1. Mn4(OH)9F7·H2O (P1): HSE06 calculated band gap 2.73 eV
2. ordered In0.0625Ga0.9375N (I-43m): HSE06 calculated band gap 2.76 eV
3. β-VTeO4: HSE06 calculated band gap 3.49 eV
4. zinc metagermanate ilmenite: HSE06 calculated band gap 4.45 eV
5. Na2(NO2)(NO3) (C2): HSE06 calculated band gap 4.69 eV
6. YMnSi (P4/nmm): r²SCAN calculated band gap 0.00 eV
7. RbAgUS3 (Cmcm): HSE06 calculated band gap 2.23 eV
8. 1T-hafnium(IV) sulfide (P-3m1), NSP calculation: r2SCAN+rVV10 calculated band gap 1.32 eV; vs lab value: HfS2 (P-3m1): band gap = 2.0 eV (indirect)